Pd (palladium) (space group Fm-3m), CTB on (111), under 3% tensile strain along the plane's normal, counting the work against that constant stress
functional: LDA on r2SCAN geometries
remark: not checked against measurements
fault energy per unit area: 71.0 mJ/m²

Br⁻ binding to [Ga(H2O)6]³⁺ in water to give [GaBr(H2O)5]²⁺ and H2O
functional: r2SCAN-D4/SMD//B3LYP-D4 with 12 explicit outer waters
remark: the same calculation in ωB97M-V/SMD missed its lab check; the method's mean absolute error on like measurements is 1.9 log units
log₁₀ K_bind (25 °C): -3.2

Ta(NtBu)(NEt2)3 adsorbed on amorphous Si3N4 with 4.3 NH2 and 4.3 NH per nm², coverage 0.43 per nm², intact
functional: r2SCAN+rVV10
remark: not checked against measurements; one small patch, and a learned potential made the glass; the surface is metastable, as it has a lower form
adsorbate binding energy Eb (more negative = stronger binding): -1.22 eV

hydroxylated bixbyite-type In2O3(111) (3.4 bridging OH nm⁻²), band of the bend of OH bonded to three In (the higher in wavenumber of 2 such; 3 modes per cell) at the reacting site before the step O-H* + HfCl4 → O-HfCl3* + HCl, 1.8 nm² cell
functional: DFT-PBEsol
remark: such values missed their lab check in r2SCAN+rVV10
intensity-weighted average harmonic wavenumber: 636 cm⁻¹

the gas-phase reaction SnMe3(NHtBu) → SnMe3 + NHtBu
functional: a collision-limit estimate on PBE0-D3(BJ)
remark: not checked against measurements
log10 of an upper bound on the high-pressure rate constant in s⁻¹ at 200 °C: -11.8
log10 of an upper bound on the high-pressure rate constant in s⁻¹ at 300 °C: -6.3
log10 of an upper bound on the high-pressure rate constant in s⁻¹ at 400 °C: -2.4

low quartz (silica), germanium-for-silicon substitution paired with an arsenic-for-silicon substitution, charge 0, spin 1/2, about C1 symmetry, nucleus: O with 1 Si at 1.63 Å and 1 As at 1.81 Å, 1.81 Å from the atom with the most spin
functional: DFT-HSE06
remark: this charge is never the stable one
atomic p spin population ρp (PAW sphere): 0.207 electrons

an O vacancy in amorphous Ga-Zn oxide (Ga:Zn = 1:2), Fermi level at the conduction band minimum, against ½O2
functional: DFT-r2SCAN
remark: a learned potential made the glass; not checked against measurements
SD of E_form over sites (charge state +2): 0.51 eV
SD of E_form over sites (charge state 0): 0.32 eV

amorphous oxide of In and Zn in the atomic ratio 1:5, O vacancy (charge +1; the missing O was bonded to 4 Zn; nearest metals Zn at 1.8 Å, Zn at 2.1 Å, Zn at 2.3 Å, Zn at 2.6 Å and Zn at 3.6 Å)
functional: DFT-r2SCAN
remark: not checked against measurements; a learned potential made the glass; it may ionize in a larger cell; this form is never the stable one in HSE06
standard deviation of the full EPR spectrum due to In, Ga and H hyperfine splittings: 6.5 mT
residual In, Ga and H hyperfine-induced ESR width without the dominant nucleus (SD of the full spectrum about its centre): 4.3 mT
participation ratio (PR) of the spin density as a fraction of a roughly 150-atom cell: 0.093

gaseous SiCpMe, name: (cyclopentadienyl)(methyl)silicon
functional: ωB97M-V//ωB97X-D3(BJ)
cation energy change on optimisation from the neutral molecule's geometry: -0.90 eV

pristine Mo(110), MoOCl4 adsorbed on a full inhibitor layer of butylphosphonic acid (bound by BuPO3H2 → PC4H10O3* + ½ H2; 5.9 per nm²), 1.54 nm² cell
functional: transition-state theory on optB88-vdW//r2SCAN+rVV10
remark: not checked against measurements; each molecule is taken to wait as the bound ion; the adsorbed precursor is ionized, so this holds only at about one per cell; with estimated vibrations
Arrhenius parameter Ea of molecular desorption at 400 °C: 1.69 eV
log10 of the rate coefficient for molecular desorption in s⁻¹ at 250 °C: 0.2
log10 of the rate coefficient for molecular desorption in s⁻¹ at 400 °C: 3.9
log10 of the rate coefficient for molecular desorption in s⁻¹ at 550 °C: 6.2

the aqueous cleavage of the Si-Si bond of Si(SiH3)(SnH3)(OH)-SiH3 (a cluster model of SiGeSn) by HF2⁻, 3 further explicit waters, etchant at 1 mol/L, associative path
functional: ωB97M-V/C-PCM//B3LYP-D4
remark: this method missed its lab check
G(reactant complex) − G(separated reactants) at 25 °C: 24.4 kJ mol⁻¹
relative Gibbs energy of TS1 (Si-F formation, 25 °C, separated reactants taken as zero): 46.9 kJ mol⁻¹
G_rel of the intermediate (adduct, 25 °C, separated reactants as reference): 15.0 kJ mol⁻¹
ΔG‡ of TS2 for Si–Si scission with 2 H transfers at 25 °C, measured from the separated reactants: 96.6 kJ mol⁻¹
free energy of the product complex with respect to the isolated reactants at 25 °C: -96.8 kJ mol⁻¹

amorphous mixed oxide of indium, gallium and zinc in the atomic proportions 1:3:2, O atom (bonded to 1 In, 1 Ga and 1 Zn at 1.81 to 2.09 Å), defect-free, quenched sample 7
functional: DFT-r2SCAN
remark: such values missed their lab check; a learned potential made the glass
¹⁷O NMR quadrupolar coupling parameter C_Q: 5.12 MHz
quadrupolar asymmetry: 0.41

amorphous In-Zn oxide (In:Zn = 1:1), Zn atom (bonded to 4 O at 1.93 to 2.06 Å), defect-free, quenched sample 3
functional: LAK on r2SCAN geometries
remark: such values missed their lab check; a learned potential made the glass
⁶⁷Zn NQCC (C_Q): -15.2 MHz

gas-phase reaction MoF6 + Si(CH3)(OSiH3)3 → Mo(CH3)F5 + SiF(OSiH3)3, second reactant: a molecular model of a methyl; surface modeled: a low-k organosilicate
functional: transition-state theory with Eckart tunneling on ωB97M-V//ωB97X-D3(BJ)
remark: not checked against measurements
log10 of the high-pressure-limit rate constant (cm³ molecule⁻¹ s⁻¹) at 100 °C: -43.6
log10 of the high-pressure-limit rate constant (cm³ molecule⁻¹ s⁻¹) at 200 °C: -37.8
log10 of the high-pressure-limit rate constant (cm³ molecule⁻¹ s⁻¹) at 300 °C: -34.0
log10 of the high-pressure-limit rate constant (cm³ molecule⁻¹ s⁻¹) at 400 °C: -31.3

gas-phase ion-pair formation e⁻ + SnMeBr2 → SnBr2⁻ + CH3⁺ + e⁻
functional: B2GP-PLYP-D3(BJ)//ωB97X-D3(BJ)
remark: not checked against measurements
Eth (thermochemical, 0 K): 9.00 eV

gaseous Mg(NHMe), name: (methylamido)magnesium
functional: ωB97M-V//ωB97X-D3(BJ)
remark: not checked against measurements
adiabatic electron affinity Eea: 1.12 eV

gaseous Se(vinyl)Cl, name: chloro(vinyl)selenium
functional: ωB97M-V without VV10//ωB97X-D3(BJ)
μ: 1.68 D

the reaction Co(Me-amd)* → Co* + Me-amd* on Al/Co-terminated CoAl(110), Me-amd: N,N'-dimethylacetamidinate
functional: RPBE//rev-vdW-DF2
remark: may include the slab's own magnetism; the program warned about an electronic state
energy barrier for the surface reaction from the adsorbed initial state: 0.13 eV

excess Cu atom in non-crystalline TiSi2O6, charge +1, mean over cells
functional: HSE06 on r2SCAN geometries
remark: not checked against measurements; a learned potential made the glass
migration barrier over 10 Å from the lowest-energy site: 0.85 eV

zinc blende Si0.5Ge0.5, vacancy on the silicon sublattice paired with a carbon-for-silicon substitution, an ordered alloy, net spin 1 μB at charge +1 and 0 μB at charge 0
functional: HSE06 + one-dimensional multiphonon theory
remark: the same atoms are lower as another defect; the spin is unsure; may be a broken-symmetry spin state; such values missed their lab check badly, and real capture can be far faster
direct multiphonon-emission cross section for valence-band hole capture at room temperature, q = 0: 3.2e-14 cm²
direct multiphonon-emission cross section for valence-band hole capture at 150 K, q = 0: 6.2e-14 cm²
direct multiphonon-emission cross section for valence-band hole capture at 450 K, q = 0: 2.2e-14 cm²
nonradiative hole capture coefficient at room temperature, direct multiphonon emission, for a centre initially in charge state 0: 5.6e-07 cm³/s
Ea(σp) near 300 K, q = 0 before capture: -0.03 eV

isolated Zn atom dissolved in a-SiOₓ of composition x = 1.5, mean over cells' lowest sites
functional: DFT-r2SCAN
remark: not checked against measurements; the glass is a bond-switching model
(0/2+) level relative to the valence band maximum: 0.41 eV

interstitial O in amorphous InGaZnO4 (cooled at 270 K/ps), charge -2, as an oxide ion, with O bonded to Ga at 1.93 Å, In at 2.19 Å, In at 2.20 Å, In at 2.32 Å
functional: DFT-r2SCAN
remark: a learned potential made the glass
ω_max of the defect (harmonic, host fixed): 566 cm⁻¹
Bader charge on that O atom: -1.32 e

decomposition of surface-bound N2H4 to 2 surface-bound NH2 fragments on the Ru(10-15) facet
functional: rev-vdW-DF2
remark: not checked against measurements
reaction energy with each species adsorbed separately: -2.42 eV

gas-phase ion-pair formation e⁻ + Ir(iPr-amd)(CO) → Ir(CO)⁻ + iPr-amd⁺ (rearranged) + e⁻, iPr-amd: N,N'-diisopropylacetamidinato
functional: PBE0-D3(BJ)//ωB97X-D3(BJ)
remark: not checked against measurements
Eth (thermochemical, 0 K): 8.05 eV